Computed values

[AM05] cubic Cs₂CdPbBr₆ [No. 225]: calculated bandgap energy = 1.68 eV
[r²SCAN+D3(BJ)] SnS2, sheet, two layers, turned 180°, S over S: EA = 5.28 eV
[DFT (PBEsol)] hexagonal NbSiC₂ [No. 186]: theoretical density = 4.944 g/cc, mean distance to the closest neighbouring atom = 1.954 angstrom, unit cell dimension a = 3.202 angstrom, cell parameter along the c axis = 10.97 angstrom, average nearest-neighbor distance around Nb (CN = 4) = 2.074 angstrom
[r²SCAN+rVV10] MoS₂, nanosheet, 180°-twisted bilayer, S-on-Mo stacking: IP = 5.63 eV